Formula & System & Method & Local spin population from Voronoi analysis [electrons] & Spin-up minus spin-down s occupation in the atom's PAW sphere [electrons] & PAW-sphere p spin population of the atom [electrons] & Integrated d spin density inside the atomic PAW sphere [electrons] \\
\hline
Si-I & Au substitutional complexed with interstitial H, charge +1, spin 1/2, about C1 symmetry, nucleus: Si with 4 Si at 2.36 to 2.37 Å, 3.8 Å from the atom with the most spin & HSE06 & 0.028 & 0.002 & 0.012 & 0.001 \\